tetragonal Ti2NbVW2Zn in I4mm by r2SCAN meta-GGA -> heat of formation -0.08 eV atom⁻¹
monoclinic Ag4CuI5 in C2/m by r²SCAN+rVV10 -> heat of formation -0.24 eV atom⁻¹
Zr3TaN4 in Pm-3m by r2SCAN meta-GGA -> heat of formation -1.68 eV atom⁻¹
monoclinic LuGaO3 in P2_1/c by r²SCANh -> heat of formation -2.98 eV atom⁻¹
trigonal Sc8MoB12O3 in P-3m1 by r2SCAN meta-GGA -> heat of formation -1.45 eV atom⁻¹
GdZn3P3 in P63/mmc by r2SCAN meta-GGA -> heat of formation -0.73 eV atom⁻¹
BeB11C3 in Cm by r2SCAN meta-GGA -> heat of formation -0.09 eV atom⁻¹
NaSiB6 in Cmce by r2SCAN meta-GGA -> heat of formation -0.10 eV atom⁻¹
Ni3GaO7 in P-1 by r2SCAN meta-GGA -> heat of formation -1.16 eV atom⁻¹
TiSe2 in P63/mmc by r²SCAN+D4 -> heat of formation -1.17 eV atom⁻¹
tetragonal tantalum(V) oxybromide (TaOBr3) in P4_2/mnm by r²SCAN+rVV10 -> heat of formation -1.65 eV atom⁻¹
monoclinic Cu3AsSe3S in Cm by r2SCAN meta-GGA -> heat of formation -0.22 eV atom⁻¹
orthorhombic BaCaCdSb2 in Cmc2_1 by r²SCAN+rVV10 -> heat of formation -0.98 eV atom⁻¹
ThTl3 in Pm-3m by r2SCAN meta-GGA -> heat of formation -0.24 eV atom⁻¹
orthorhombic Be2Al2O5 in Pna2_1 by r2SCAN meta-GGA -> heat of formation -3.06 eV atom⁻¹
monoclinic Be5Si2N6 in C2/c by HSE06 hybrid DFT -> heat of formation -1.21 eV atom⁻¹
orthorhombic Sb2SiO5 in Cmc2_1 by r2SCAN meta-GGA -> heat of formation -1.95 eV atom⁻¹
AlTa7O19 in C2/m by HSE06 hybrid DFT -> heat of formation -2.95 eV atom⁻¹
cubic Ba8Sc3Sb5O24 in Pm-3m by r2SCAN meta-GGA -> heat of formation -2.76 eV atom⁻¹
hexagonal BeCo2O4 in P6_3mc by r²SCAN+U+rVV10 -> heat of formation -1.73 eV atom⁻¹
ScNb5C6 in P-3m1 by r2SCAN meta-GGA -> heat of formation -0.68 eV atom⁻¹
trigonal Zn3Si4H4Br6 in P-3m1 by r²SCAN+rVV10 -> heat of formation -0.48 eV atom⁻¹
cubic CuP3 in Im-3 by r2SCAN meta-GGA -> heat of formation -0.03 eV atom⁻¹
orthorhombic Ho2NiB10 in Pbam by r2SCAN meta-GGA -> heat of formation -0.57 eV atom⁻¹